DFT results

Calculations on wz-Al0.67Sc0.33N:Zn,Hf with 8.33% Zn and 8.33% Hf as percentages of all cation sites (cell and ions relaxed to zero stress, single Al24Sc16Hf4Zn4N48 SQS cell) with r2SCAN yield a longitudinal sound speed along c at open circuit of 7.34 km/s. With HSE06, we obtain for Dy-doped wurtzite AlN with Dy on 33.3% of cation sites (cell and ions relaxed to zero stress, single Al32Dy16N48 SQS cell) a static permittivity perpendicular to c (at fixed strain) of 10.08 and a static permittivity along c (at fixed strain) of 13.33.